Task: estimate the LDA result for a (110)-stacked superlattice of MgO and BeO, both in the sodium chloride structure (alternating 5 and 1 cation planes, zero stress) (remark: not checked against measurements).
Answer: energy relative to 0.833 rock-salt MgO + 0.167 wurtzite BeO 176.8 meV per formula unit